Within r²SCAN ΔSCF on r²SCAN+rVV10 geometries, a surface Ga atom (bonded to 4 O; 2.5 Å below the surface's top heavy atom) of clean amorphous InGaZnO4 surface (remark: its lab check passed, but had no case like this; one small patch, and a learned potential made the glass; its calibration, in a metal, may not carry over) is found to have a Ga 2p3/2 ionization potential (IP, relative to vacuum, aligned to one experimental line) of 1122.68 eV.